First-principles data

* sellaite (magnesium fluoride), p-type carriers: HSE06 + SOC thermoelectric power (TEP) at room temperature with doping of 1e+18 per cubic centimetre 635 uV/K, thermoelectric power (TEP) at room temperature with doping of 1e+19 per cubic centimetre 438 uV/K, thermoelectric power (TEP) at room temperature with doping of 1e+20 per cubic centimetre 245 uV/K, thermoelectric power (TEP) at room temperature with doping of 1e+21 per cubic centimetre 89 uV/K
* LaYO2 (R-3m), holes: r²SCAN + SOC (remark: The undoped crystal's own electrons and holes change the coefficient by 10 μV/K or more up to 10²⁰ per cm³ at 300 K, up to 10²¹ at 600 K and up to 10²¹ at 900 K, and the second set's often at heavier doping and lower temperature too. Those values, of which some even have their sign reversed, hang on the overlap, and on giving electrons and holes the same relaxation time. r2SCAN can close a real gap. HSE06 gives these bands no gap) thermoelectric power (TEP) at room temperature with doping of 1e+18 per cubic centimetre -13 uV/K, thermoelectric power (TEP) at room temperature with doping of 1e+19 per cubic centimetre -12 uV/K, thermoelectric power (TEP) at room temperature with doping of 1e+20 per cubic centimetre -2 uV/K, thermoelectric power (TEP) at room temperature with doping of 1e+21 per cubic centimetre 40 uV/K
* CsAl(NH2)4 (P4/n), p-type carriers: HSE06 + SOC (remark: The holes are so heavy that they may hop rather than move in bands, which the calculation assumes) thermoelectric power (TEP) at room temperature with doping of 1e+18 per cubic centimetre 776 uV/K, thermoelectric power (TEP) at room temperature with doping of 1e+19 per cubic centimetre 578 uV/K, thermoelectric power (TEP) at room temperature with doping of 1e+20 per cubic centimetre 379 uV/K, thermoelectric power (TEP) at room temperature with doping of 1e+21 per cubic centimetre 181 uV/K
* Sr2OI2 (Ibam), p-type carriers: r²SCAN + SOC thermoelectric power (TEP) at room temperature with doping of 1e+18 per cubic centimetre 527 uV/K, thermoelectric power (TEP) at room temperature with doping of 1e+19 per cubic centimetre 334 uV/K, thermoelectric power (TEP) at room temperature with doping of 1e+20 per cubic centimetre 175 uV/K, thermoelectric power (TEP) at room temperature with doping of 1e+21 per cubic centimetre 86 uV/K
* BiP3O9 (bismuth metaphosphate) (C2221), p-type carriers: r²SCAN + SOC (remark: The holes are so heavy that they may hop rather than move in bands, which the calculation assumes) thermoelectric power (TEP) at room temperature with doping of 1e+18 per cubic centimetre 814 uV/K, thermoelectric power (TEP) at room temperature with doping of 1e+19 per cubic centimetre 616 uV/K, thermoelectric power (TEP) at room temperature with doping of 1e+20 per cubic centimetre 418 uV/K, thermoelectric power (TEP) at room temperature with doping of 1e+21 per cubic centimetre 217 uV/K
* RbVO2(IO3)2 (P-1), electrons as charge carriers: r²SCAN + SOC (remark: The electrons are so heavy that they may hop rather than move in bands, which the calculation assumes) thermoelectric power (TEP) at room temperature with doping of 1e+18 per cubic centimetre -708 uV/K, thermoelectric power (TEP) at room temperature with doping of 1e+19 per cubic centimetre -510 uV/K, thermoelectric power (TEP) at room temperature with doping of 1e+20 per cubic centimetre -311 uV/K, thermoelectric power (TEP) at room temperature with doping of 1e+21 per cubic centimetre -115 uV/K
* Ca2MgSb2 (Cmc21), p-type carriers: r²SCAN + SOC (remark: The undoped crystal's own electrons and holes change the coefficient by 10 μV/K or more up to 10¹⁸ per cm³ at 900 K, and the second set's often at heavier doping and lower temperature too. Those values hang on the gap, and on giving electrons and holes the same relaxation time. r2SCAN usually makes a gap too narrow. HSE06 gives these bands a gap of 0.85 eV) thermoelectric power (TEP) at room temperature with doping of 1e+18 per cubic centimetre 368 uV/K, thermoelectric power (TEP) at room temperature with doping of 1e+19 per cubic centimetre 182 uV/K, thermoelectric power (TEP) at room temperature with doping of 1e+20 per cubic centimetre 63 uV/K, thermoelectric power (TEP) at room temperature with doping of 1e+21 per cubic centimetre 24 uV/K
* Ca3Ni7B2 (R-3m), electrons as charge carriers: HSE06 + SOC thermoelectric power (TEP) at room temperature with doping of 1e+18 per cubic centimetre -26 uV/K, thermoelectric power (TEP) at room temperature with doping of 1e+19 per cubic centimetre -26 uV/K, thermoelectric power (TEP) at room temperature with doping of 1e+20 per cubic centimetre -27 uV/K, thermoelectric power (TEP) at room temperature with doping of 1e+21 per cubic centimetre -25 uV/K